Calculated properties

Y₅Al₃C₄(210) surface (P4/mbm), outermost layer Y, subsurface Y and YAlC₂; r²SCAN; workfunction 2.90 eV
MnRhSi(100) surface (Pnma), outermost layer Mn, subsurface Rh; r²SCAN; workfunction 3.92 eV
BaNi2P4 (I4/mmm), (211) surface, ending in NiP over BaP2; r²SCAN; workfunction 3.87 eV
cubic perovskite SRO(210) surface, outermost layer O (out of RuO₂), subsurface SrO; r²SCAN; workfunction 4.92 eV; vs expt.: SrRuO3 (perovskite, Pnma): work function 5.2 eV
CuGeAsSe (R3m), (01-12) surface, ending in CuGe over AsSe; r²SCAN; workfunction 5.05 eV
V3Ir2Pt (P4/mmm), (001) surface, ending in V over Ir, V and Ir; r²SCAN; workfunction 4.42 eV
hexagonal perovskite barium vanadium sulfide(101̄0) surface, outermost layer BaS, subsurface 2 S; r²SCAN; workfunction 4.01 eV
Heusler MgNi₂Sb(111) surface, outermost layer Mg, subsurface Ni; r²SCAN; workfunction 3.36 eV
Y4PdPt3 (Pm), (001) surface, ending in Pd over Y; r²SCAN; workfunction 3.83 eV
Pt₂ZrAl(101̄0) surface (P6₃/mmc), outermost layer 2 Al, subsurface Pt₂Zr; r²SCAN; workfunction 4.15 eV
ordered Ge₀.₁₂₅Si₀.₈₇₅(100) surface (P4̄3m), outermost layer 2 Si, subsurface 2 Si and 2 Si; r²SCAN; workfunction 5.09 eV
Pt₃Ge(110) surface (C2/m), outermost layer Pt, subsurface Pt₂Ge; r²SCAN; workfunction 5.33 eV
TaSn₂(001) surface (Fddd), outermost layer half a plane of Sn, subsurface Sn; r²SCAN; workfunction 4.35 eV
Zr₂Au₂In(100) surface (P4/mbm), outermost layer In, subsurface Au; r²SCAN; workfunction 4.61 eV
Ba3Rh(CN)3 (P63/m), (0001) surface, ending in Ba3Rh(CN)3 over Ba3Rh(CN)3; r²SCAN; workfunction 2.00 eV
Ta4Zn3 (P6/mmm), (0001) surface, ending in Ta over 2 Ta; r²SCAN; workfunction 3.97 eV
Co₂Ga₂Sn(0001) surface (P3̄m1), outermost layer Ga, subsurface Co; r²SCAN; workfunction 4.81 eV
Ba₂SnSbSe₅(100) surface (Cmc2₁), outermost layer half a plane of Ba₂SnSbSe₅, subsurface Ba₂SnSbSe₅; r2SCAN+rVV10; workfunction 4.11 eV
Zr₅Sn₃S(0001) surface (P6₃/mcm), outermost layer Zr₂S, subsurface Zr₃Sn₃; r²SCAN; workfunction 2.92 eV
Sc₄SeS₂(101̄1) surface (R3̄m), outermost layer Sc, subsurface S and Sc; r²SCAN; workfunction 2.76 eV
Ba₂RhPdIn₆(101) surface (Immm), outermost layer Pd, subsurface 2 In; r²SCAN; workfunction 4.00 eV
ScFe2 (Fd-3m), (100) surface, ending in 2 Fe over Sc; r²SCAN; workfunction 3.85 eV
BaAu₂Sb₂(100) surface (P2₁/m), outermost layer Au, subsurface BaAuSb; r2SCAN+rVV10; workfunction 3.95 eV
ScPd₂Zn₃(0001) surface (P6/mmm), outermost layer 3 Zn, subsurface ScPd₂; r²SCAN; workfunction 4.53 eV
ordered Mg₀.₂₅Zn₀.₇₅(101̄1) surface (R3̄m), outermost layer Mg, subsurface Zn; r²SCAN; workfunction 4.00 eV
La₆Ir₂O(001) surface (P2₁/c), outermost layer O, subsurface 2 La; r²SCAN; workfunction 2.51 eV
CoIn2 (P-1), (001) surface, ending in In over CoIn2; r²SCAN; workfunction 3.98 eV
LuCuIn (P-62m), (10-10) surface, ending in LuCuIn over In; r²SCAN; workfunction 4.11 eV
SrAgZn(011) surface (Imm2), outermost layer Sr, subsurface Zn; r²SCAN; workfunction 2.47 eV
SrMg₂MnN₄(100) surface (Pmn2₁), outermost layer N, subsurface Mg; r²SCAN; workfunction 3.77 eV
La₃Rh₄Sn₁₃(100) surface (Pm3̄n), outermost layer half a plane of Sn, subsurface 2 Sn and LaRh₄; r²SCAN; workfunction 4.31 eV
Er₅Au₂Bi(001) surface (I4/mcm), outermost layer Bi, subsurface 2 Er; r²SCAN; workfunction 4.40 eV